Calculations on interstitial Be at the As core of the 90° Shockley partial in BAs (F-43m) (Burgers vector 1/6⟨112⟩, line along ⟨110⟩, glide plane (111), core structure: glide set, with the double-period reconstruction, one defect per 13.5 Å of line) with DFT-r2SCAN yield a distance from Be to its nearest atom (in the bulk, charge +2) of 2.07 Å and a Löwdin charge of Be (in the bulk, charge +2) of 1.60 e.
With DFT-r2SCAN, we obtain for Be on In's site at the In core of the perfect 60° dislocation in InP (F-43m) (Burgers vector 1/2⟨110⟩, line along ⟨110⟩, glide plane (111), core structure: glide set, with a 5/7 ring and a single period, one defect per 16.7 Å of line) a distance from Be to its nearest atom (in the bulk, charge -1) of 2.26 Å and a Löwdin charge of Be (in the bulk, charge -1) of 1.37 e.